Simulation summary

- COOH adsorbed on a (110) molybdenum surface already carrying 2.3 ethylcyclopentadienyl ligands per square nanometer, supercell area of 1.75 nm²: RPBE//rev-vdW-DF2 (remark: the same calculation in rev-vdW-DF2 missed its lab check on clean surfaces) formation energy taking H2O(g), CH4(g) and H2(g) as reference states 2.16 eV
- copper dialuminide(101) surface [I4/mcm], C16, 18.7 Å slab model, p(1×1), relaxed, layer spacing d = 1.20 Å at the cleavage plane, both terminations Al, Cu lying 0.26 Å under the highest surface atom: r2SCAN meta-GGA outward displacement from the ideal bulk position -0.06 angstrom, lateral displacement relative to the bulk-terminated position 0.11 angstrom, Bader charge -1.74 e, closest Cu-Al contact 2.436 angstrom
- baddeleyite (zirconia), interstitial Zr, total magnetization (μB): 0 for q = +4, 1 for q = +3: r2SCAN meta-GGA (remark: such barriers missed their lab check, and real ones can be far lower) non-radiative electron-capture barrier by Marcus theory, starting from charge state +4 0.45 eV
- In–O bond-breaking reaction between the In silicate model cluster [In(OH)3-OSi(OH)3]⁻ and HF2⁻ in aqueous medium, 1 M etchant, 3 more waters treated explicitly, bond from the metal to the incoming group forms first: r²SCAN-D4/SMD//B3LYP-D4 (remark: this method missed its lab check; continuum solvation is poor at so high a charge; includes the metal's uptake of water; the metal may hold too few waters; forms with a further bridge, which can be much lower, were left out) Gibbs free energy of the reactant complex relative to the separated reactants at 25 °C -31.4 kJ mol⁻¹, Gibbs free energy of the first transition state (In-F bond formation) relative to the separated reactants at 25 °C -10.6 kJ mol⁻¹, ΔG of the first intermediate (bond unbroken, new non-aqua ligand on the metal) vs. separated reactants at 25 °C -38.1 kJ mol⁻¹, ΔG of TS3 vs. separated reactants (In-O bond breaking, 2 H transfers, 25 °C) -30.0 kJ mol⁻¹
- regular silicon-silicon bond near the interface of SiO2 with (001) silicon (structural model 3), 1.6 Å into the Si from interface 1, total charge 0, reaction: Si-Si + HCl → Si-Cl + H-Si: r2SCAN meta-GGA (remark: one path at one site in one model; more than one step, with one saddle converged; only H's modes are counted; not checked against measurements) zero-point energy contribution to the forward reaction barrier for hydrogen (¹H) -0.087 eV, zero-point energy of the transition state minus that of the reactant state, with deuterium -0.061 eV, ΔZPE of the reverse barrier with hydrogen -0.092 eV, ΔZPE of the reverse barrier with deuterium -0.065 eV, zero-point energy of the products minus that of the reactants, with hydrogen 0.005 eV, change in reaction energy due to zero-point energy, deuterated 0.004 eV
- monoclinic HfO2 [P21/c], In on Hf's site next to Ta on Hf's site, charge -1, spin 1/2, about C1 symmetry: HSE06 hybrid DFT integrated spin density summed over all Hf sites 0.07 electrons, integrated spin density summed over all In sites 0.01 electrons, integrated spin density summed over all O sites 0.24 electrons, integrated spin density summed over all Ta sites 0.69 electrons
- gaseous PHMe2, name: dimethylphosphine: G0W0@ωB97X-D3(BJ)//ωB97X-D3(BJ) binding energy of occupied level 1, counted from the highest, with levels of like energy grouped 9.2 eV, binding energy of occupied level 2, counted from the highest, with levels of like energy grouped 12.0 eV, binding energy of occupied level 3, counted from the highest, with levels of like energy grouped 12.3 eV, binding energy of occupied level 4, counted from the highest, with levels of like energy grouped 14.3 eV, binding energy of occupied level 5, counted from the highest, with levels of like energy grouped 15.1 eV, binding energy of occupied level 6, counted from the highest, with levels of like energy grouped 18.5 eV
- La- and Ta-codoped o-HfO2 (Pca2₁), La at 6.25% and Ta at 6.25% of the cation sublattice, epitaxially strained to the (001) plane of the polar phase at 0% biaxial strain, in its own lowest-energy orientation, single Hf28La2Ta2O64 SQS: HSE06 on r²SCAN+rVV10 geometries (remark: not checked against measurements) energy of the highest filled state with respect to the polar Pca2_1 film's, with the anions as the alignment reference 0.00 eV, lowest unoccupied level relative to that of the polar Pca21 film, aligned at the anions 0.00 eV